Computed values

With BEEF-vdW, we obtain for Al2MnS2Se2 (#1) a magnetic moment of 0.71 μB/atom.
Calculations on BeNaAs (#187) with WC yield a directional harmonic mean hole mass ⟨1/mh*⟩⁻¹ of 0.521 m0.
Calculations on RuBa2BO6 (#225) with PBEsol (remark: not the ground state; doubtful) yield a volume of 11.1 Å³ per atom.
With PBEsol, we obtain for Ni2RhAl (P4/mmm) a second-order elastic constant C12 of 205.7 GPa, a second-order elastic constant C13 of 169.0 GPa, a second-order elastic constant C33 of 292.5 GPa, a second-order elastic constant C44 of 132.8 GPa, a largest on-site spin moment of 0.243 Bohr magnetons and a Poisson's ratio (Hill) of 0.321.
With LDA, we obtain for Heusler Co2MnSi (-1% isotropic strain within the (001) plane) a magnetic moment of 1.25 μB/atom. Measurements on unstrained Co2MnSi (L2_1 Heusler, Fm-3m) find a saturation moment per atom of 1.25 μB.
With HISS, we obtain for AlAgSc (#38) an electronic density of states near the Fermi level (within about 0.4 eV) of 0.468 states/eV per atom.
With PBEsol, we obtain for LiAgNaSb (#186) (+1% isotropic strain within the (0001) plane) a strain energy Es of 1.199 meV/atom and an avg. in-plane stress (+ = tension) of 0.882 GPa.
With OFR2, we obtain for ordered CaS0.5Se0.5 (#123) a volume of 23.9 Å³ per atom.
Calculations on AlZn4Cu2Si (#187) with LDA yield an electronic density of states near the Fermi level (within about 0.2 eV) of 0.280 states/eV per atom.
With EAM (force field), we obtain for TaCo2Al (Fm-3m) a lowest zone-centre optic mode frequency (negative when imaginary) of 181.8 1/cm.
With AM05, we obtain for TiNbMoGa (P4mm) a volume of 15.7 Å³ per atom.
With revPBE0, we obtain for ScNaSeTe (#160) a volume of 26.4 Å³ per atom.
Calculations on ordered GaP0.4As0.4Sb0.2 (#160) with PBEsol0+SOC yield a volume of 22.3 Å³ per atom.
Calculations on MnP-type nickel monosilicide (+1% isotropic strain within the (100) plane) with PBEsol (remark: doubtful) yield an electronic density of states near the Fermi level (within about 0.2 eV) of 0.248 states/eV per atom.
Calculations on VAlCs2Te4 (#5) with PET-OMat-S (machine-learned potential) yield a VRH shear modulus G of 4.05 GPa, a polycrystalline Young's modulus (Hill) of 10.60 GPa, a highest Γ-point phonon frequency of the simulation cell of 309.7 1/cm, an excess enthalpy over a mechanical mixture of C2/c CsVTe2 and C2/c CsAlTe2 of 26.78 meV/atom, a Poisson's ratio (Hill) of 0.308 and a polycrystalline longitudinal sound velocity of 1.889 km s⁻¹.
With r2SCAN, we obtain for Mo3AsP2 (R32) a polycrystalline longitudinal sound velocity of 7.096 km s⁻¹, an aggregate shear-wave velocity VS of 4.117 km s⁻¹ and a Debye temperature ΘD from the average sound velocity of 551.5 K.
With LDA, we obtain for InHf2Mg (#225) a volume of 20.0 Å³ per atom.
With HSE06, we obtain for Sr3Ca3GeS8 (R-3m) a calculated smallest direct gap of 1.548 eV.
Calculations on SrCuPtGe2 (I-4m2) with PBEsol (remark: without LO-TO splitting) yield a maximum zone-center phonon frequency (no LO-TO splitting) of 213 1/cm.
With r2SCAN, we obtain for PbPdYLi (#216) (same cell size and shape as LiYPdSn) a calculated smallest direct gap of 0.931 eV.
With PET-MAD-S 1.6 (machine-learned potential), we obtain for TiMoCN (P-3m1) a lowest zone-centre optic mode frequency (negative when imaginary) of 123.2 1/cm.
Calculations on AlBaSr2 (#99) (same cell size and shape as Sr2CaAl) with HSE06 yield a lowest zone-centre optic mode frequency (negative when imaginary) of 56.45 1/cm.
With PET-OMat-S (machine-learned potential), we obtain for SnCu2MgSSe3 (#8) a ΔEf of -0.54 eV per atom.
Calculations on Al4Cu3Pt (#123) with r2SCAN yield a ΔEf of -0.40 eV per atom.
With mBEEF, we obtain for Al2ZnTa (#119) an electronic density of states near the Fermi level (within about 0.2 eV) of 0.343 states/eV per atom and an average band velocity magnitude at EF of 5.481 10⁵ m/s.
Calculations on BiScSe (#139) with HSE12s yield a calculated bandgap energy of 0.00 eV.
Calculations on cadmium sulfide (#136) with PBEsol yield a lowest zone-centre optic mode frequency (negative when imaginary) of 18.44 1/cm.
With HISS, we obtain for RhCoNb10 (#12) a calculated bandgap energy of 0.00 eV.
With PET-OMAD-S+D3(BJ) (machine-learned potential), we obtain for InNaRb2I4 (#10) (+1.5% isotropic strain within the (100) plane) a strain energy Es of 0.952 meV/atom and an avg. in-plane stress (+ = tension) of 0.246 GPa.
With SG4, we obtain for B2AsN (#115) (at a pressure of 4 GPa) (remark: without LO-TO splitting) a maximum zone-center phonon frequency (no LO-TO splitting) of 845 1/cm.
Calculations on TiSi4C5 (#119) with PBEsol (remark: doubtful) yield a ⟨ε∞⟩ of 9.241, a mean phonon thermal conductivity κph at a temperature of 300 K of 108.9 W/m-K, a lattice thermal conductivity κ⊥ (normal to c) at 300 K of 140.4 W/m-K, a Tr(κL)/3 at 300 K with zero isotopic mass variance of 121.2 W/m-K and a zero-frequency electronic refractive index (directional average) of 3.040.
With r2SCAN, we obtain for CoCu2Ru2 (#71) an electronic density of states near the Fermi level (within about 0.2 eV) of 0.780 states/eV per atom, a spin polarisation of the electronic states near the Fermi level of 13.19 % and a largest on-site spin moment of 1.986 Bohr magnetons.